Computed values

* ScZrZn4Ga2 (P-6m2, No. 187): LDA mean density of states in a window of roughly ±0.2 eV centred on EF 0.521 states/eV per atom
* Ca5Mg (P4/mmm, No. 123): LDA mean density of states in a window of roughly ±0.2 eV centred on EF 1.242 states/eV per atom
* HfNb3P2 (I4mm, No. 107): GGA-PBEsol mean density of states in a window of roughly ±0.2 eV centred on EF 0.576 states/eV per atom, C11 215.6 GPa, C12 220.7 GPa, C13 127.6 GPa, C33 389.2 GPa, C44 83.95 GPa
* Si2Te (Cmcm, No. 63), pressurized to 8 GPa: SCAN mean density of states in a window of roughly ±0.2 eV centred on EF 0.208 states/eV per atom